According to HSE06 (partly with r2SCAN force constants) + T-matrix and Boltzmann transport, Si at an interstitial site (Siᵢ) in corundum-type Ga₂O₃ (defects of charge +4 at 1×10²⁰ cm⁻³, no scattering by free electrons or holes, mean over crystal directions) (remark: the same calculation in r2SCAN missed its lab check on dopants that give free carriers; the defect's scattering is probably a little low) has a lattice contribution to the thermal conductivity at 200 K of 15.4 W/mK, a lattice contribution to the thermal conductivity at 400 K of 8.34 W/mK and a lattice contribution to the thermal conductivity at 600 K of 5.93 W/mK.